Computed values

According to DFT (PBEsol), Mo₃Sn in Pm3̄n, No. 223 (at the lattice parameters of Mo₃Al) has a density of states within about 0.2 eV of the Fermi level of 0.546 states/eV per atom. At the r2SCAN+rVV10 level, AuRh in P6̄m2, No. 187 (at the lattice parameters of IrRh) shows a density of states within about 0.2 eV of the Fermi level of 1.128 states/eV per atom, a spin polarisation near the Fermi level of -46.47 % and a largest spin moment on one atom of 0.720 μB. According to r2SCAN+SOC, Mo2CoB2 in Immm has a density of states within about 0.2 eV of the Fermi level of 0.519 states/eV per atom. According to rSCAN, TiNi2Sn in Fm-3m has a density of states within about 0.2 eV of the Fermi level of 0.611 states/eV per atom and a mean Fermi velocity of 3.369 10⁵ m/s.